Simulation summary

- Al6Cu2NiPt (P3m1): r2SCAN+SOC density of states within about 0.4 eV of the Fermi level 0.186 states/eV per atom
- Sc4Sb3Se (Pmm2), neutral point defect Sc_Sb (site 1 of 3), 32-atom simulation cell: r2SCAN+SOC density of states within about 0.4 eV of the Fermi level 0.604 states/eV per atom
- Sc2C (P-3m1), point defect Hf_Sc, site fraction 1/18: r²SCAN density of states within about 0.4 eV of the Fermi level 0.749 states/eV per atom
- AlIn5As2Sb4 (Pm), neutral point defect In_Sb (site 1 of 4), 24-atom simulation cell: LDA theoretical gap between filled and empty levels 0.000 eV
- Al2GaN2P (P3m1), (11-20) slab, film thickness 10.0 Å: HSE06 theoretical smallest direct gap 1.099 eV
- CuCs5Sb2 (R-3m), (11-20) slab, film thickness 12.7 Å: r²SCAN surface energy 0.23 J/m²
- Pb2MgSe3 (P-3m1): HSE06 volume 26.4 Å³ per atom
- Nb3W2Mo (P4mm), (110) surface, 6.8 Å film: HSE06 density of states within about 0.2 eV of the Fermi level 0.895 states/eV per atom
- Sr2RuH6 (Fm-3m), (110) surface, 10.6 Å film: TM (remark: doubtful: it includes the strain energy of another functional's geometry) surface energy 0.86 J/m²
- Ta2CN (P-6m2), point defect S_C, site fraction 1/8: vdW-DF-cx density of states within about 0.4 eV of the Fermi level 0.441 states/eV per atom
- Al5As2Sb3 (Cm): PBEsol formation energy -0.22 eV per atom
- NbZrHf2N4 (I-4m2), neutral point defect N_i, 32-atom simulation cell: SOGGA density of states within about 0.4 eV of the Fermi level 0.333 states/eV per atom
- Sc8Si3Te4Se (R-3m), neutral point defect Te_Si, 32-site supercell, all Δμ = 0 relative to the elemental phases: PBEsol formation energy -0.84 eV
- L12 Al3Ti (Pm-3m), point defect Au_Al, site fraction 1/24: PET-OMat-S (machine-learned potential) substitution energy -0.87 eV
- Sn2Sr3BaO8 (Amm2): PBEsol+D3 (remark: doubtful: it includes the strain energy of another functional's geometry) formation energy -2.67 eV per atom
- WTaZr2Si2 (Pmn21): MACE-MPA-0 (machine-learned potential) formation energy -0.70 eV per atom
- Ni9MgGe2 (P4/mmm), neutral point defect V_Ni (site 1 of 4), 48-atom simulation cell: PBEsol density of states within about 0.4 eV of the Fermi level 0.994 states/eV per atom, spin polarisation near the Fermi level -13.97 %, largest spin moment on one atom 0.270 μB
- Y2La2Ge2O (I4/mmm), (100) slab, film thickness 6.8 Å: r²SCAN surface energy 1.11 J/m²
- Cd6SSe5 (P31m): SevenNet-0 (machine-learned potential) volume 29.3 Å³ per atom
- Sn6Pd4La (I-42m), (001) slab, film thickness 15.0 Å: r²SCAN density of states within about 0.2 eV of the Fermi level 0.435 states/eV per atom
- Al2AgLiS4 (I-42m), neutral point defect V_S, 40-atom simulation cell: r2SCANh theoretical widest gap near the Fermi level 2.738 eV, theoretical gap between filled and empty levels 2.738 eV
- AgNbHf, (100) film, around 8 angstroms thick, outermost silver swapped out for lithium: r²SCAN work function 3.28 eV
- AlSc5N6 (P-3m1), point defect Y_Sc (site 3 of 3), site fraction 1/20: HSE06 (remark: doubtful: it includes the strain energy of another functional's geometry) substitution energy 1.33 eV
- GeSi12C3 (P1): BEEF-vdW density of states within about 0.4 eV of the Fermi level 0.111 states/eV per atom